Crystal & System & Theory & Remark & Adsorption Gibbs free energy ΔG_ads(T, p) at T = 200 °C and p = 10 Pa, harmonic approximation [eV] & Adsorption Gibbs free energy ΔG_ads(T, p) at T = 300 °C and p = 10 Pa, harmonic approximation [eV] & Adsorption Gibbs free energy ΔG_ads(T, p) at T = 400 °C and p = 10 Pa, harmonic approximation [eV] \\
\hline
Ru/Si-terminated CsCl-structured RuSi(110) with adsorbed cyclo[C(CHCH3)CHCHCHCH] & - & rev-vdW-DF2 & this method missed its lab check on binding energies & -0.30 & -0.01 & 0.28 \\
Al(CH3)2Cl adsorbate on the Al/Sc-terminated Al3Sc(111) facet & - & optB88-vdW//rev-vdW-DF2 & the same calculation in rev-vdW-DF2 missed its lab check on binding energies; some starts fell apart, so it may be short-lived & -0.15 & 0.11 & 0.37 \\
CH3C(CH2)NCCH2 adsorbed on the Si-terminated CoSi2(111) surface & - & optB88-vdW//rev-vdW-DF2 & the same calculation in rev-vdW-DF2 missed its lab check on binding energies & -0.78 & -0.48 & -0.18 \\
1,3-CHD(ads) on Ru(10-15) & chd: 1,3-cyclohexadiene & r2SCAN+rVV10//rev-vdW-DF2 & the same calculation in rev-vdW-DF2 missed its lab check on binding energies & -2.12 & -1.84 & -1.57 \\
Al(CH3)ClF adsorbed on the Al-terminated Al3Ta(110) surface & - & RPBE//rev-vdW-DF2 & the same calculation in rev-vdW-DF2 missed its lab check on binding energies & 0.05 & 0.32 & 0.59 \\
SiF2 adsorbed on the Si-terminated NiSi2(111) surface & - & r2SCAN+rVV10//rev-vdW-DF2 & the same calculation in rev-vdW-DF2 missed its lab check on binding energies & -0.49 & -0.24 & 0.01 \\
MoI3_ads on molybdenum (111) & - & RPBE//rev-vdW-DF2 & the same calculation in rev-vdW-DF2 missed its lab check on binding energies & -4.96 & -4.67 & -4.38 \\
SiF3CH3(ads) on Si-terminated MoSi2(112), tetragonal phase & - & r2SCAN+rVV10//rev-vdW-DF2 & the same calculation in rev-vdW-DF2 missed its lab check on binding energies & 0.80 & 1.02 & 1.24 \\
CH3N(CH3)CH2CHCH2 adsorbed on Ni/Si-terminated NiSi(111) & - & optB88-vdW//rev-vdW-DF2 & the same calculation in rev-vdW-DF2 missed its lab check on binding energies & -0.78 & -0.46 & -0.13 \\
CH3NC(CH3)NCH2 adsorbate on the Al/Co-terminated CoAl(110) facet & - & r2SCAN+rVV10//rev-vdW-DF2 & the same calculation in rev-vdW-DF2 missed its lab check on binding energies; the slab's lower magnetic state isn't used & -1.76 & -1.42 & -1.10 \\
SiI3OCH3 adsorbed on Si-terminated TaSi2(10-12) & - & optB88-vdW//rev-vdW-DF2 & the same calculation in rev-vdW-DF2 missed its lab check on binding energies & 0.65 & 0.94 & 1.22 \\
atomic Br adsorbed on Si-terminated C49-TiSi2(021) (axes a < c < b) & - & r2SCAN+rVV10//rev-vdW-DF2 & the same calculation in rev-vdW-DF2 missed its lab check on binding energies & -2.39 & -2.19 & -1.98 \\
cyclo[CH(SiI3)CHCHCHCH] adsorbed on Si-terminated IrSi(011) (axes b < a < c) & - & optB88-vdW//rev-vdW-DF2 & the same calculation in rev-vdW-DF2 missed its lab check on binding energies & -0.26 & 0.07 & 0.40 \\
CF4_ads on iridium (111) & - & optB88-vdW//rev-vdW-DF2 & the same calculation in rev-vdW-DF2 missed its lab check on binding energies & 0.82 & 1.02 & 1.22 \\
CH3I adsorbate on the Al/Ni-terminated NiAl(110) facet & - & optB88-vdW//rev-vdW-DF2 & the same calculation in rev-vdW-DF2 missed its lab check on binding energies & 0.59 & 0.80 & 1.01 \\
CH3Cl adsorbed on the Si-terminated Mo5Si3(110) surface & - & optB88-vdW//rev-vdW-DF2 & the same calculation in rev-vdW-DF2 missed its lab check on binding energies & 0.70 & 0.92 & 1.15 \\
cyclo[CH2CH2CH2CH2CH2] adsorbed on Al-terminated RuAl(100) & - & r2SCAN+rVV10//rev-vdW-DF2 & the same calculation in rev-vdW-DF2 missed its lab check on binding energies & 0.72 & 0.94 & 1.17 \\
PF3_ads on cobalt (0001) & - & rev-vdW-DF2 & this method missed its lab check on binding energies & -0.23 & 0.02 & 0.26 \\
adsorbed cyclo-CH2CH2CH2CH2CHCH on the (111) surface of copper & - & rev-vdW-DF2 & this method missed its lab check on binding energies & 0.57 & 0.81 & 1.04 \\
Al(C2H5)3 adsorbate on the Al/Rh-terminated RhAl(110) facet & - & optB88-vdW//rev-vdW-DF2 & the same calculation in rev-vdW-DF2 missed its lab check on binding energies & -0.25 & 0.05 & 0.35 \\
AlH(CH3)F adsorbate on the Al/Ir-terminated IrAl(110) facet & - & optB88-vdW//rev-vdW-DF2 & the same calculation in rev-vdW-DF2 missed its lab check on binding energies; a bond is so stretched that an adsorbate may be little more than its pieces & -1.73 & -1.46 & -1.20 \\
NH3_ads on rhodium (211) & - & r2SCAN+rVV10//rev-vdW-DF2 & the same calculation in rev-vdW-DF2 missed its lab check on binding energies; the slab's lower magnetic state isn't used & -0.24 & -0.04 & 0.17 \\
AlClI2 adsorbed on the Al-terminated Al3Ti(110) surface & - & rev-vdW-DF2 & this method missed its lab check on binding energies; some starts fell apart, so it may be short-lived & -0.96 & -0.69 & -0.42 \\
(CH3)3CNH2_ads on nickel (111) & - & rev-vdW-DF2 & this method missed its lab check on binding energies & 0.08 & 0.34 & 0.60 \\
CF2O_ads on tungsten (110) & - & optB88-vdW//rev-vdW-DF2 & the same calculation in rev-vdW-DF2 missed its lab check on binding energies; some starts fell apart, so it may be short-lived & -0.14 & 0.12 & 0.37 \\
Al(CH3CH(CH2)CH3)2(hfac) adsorbed on Al-terminated θ-CuAl2(001) & hfac: hexafluoroacetylacetonate & r2SCAN+rVV10//rev-vdW-DF2 & the same calculation in rev-vdW-DF2 missed its lab check on binding energies & -1.16 & -0.82 & -0.49 \\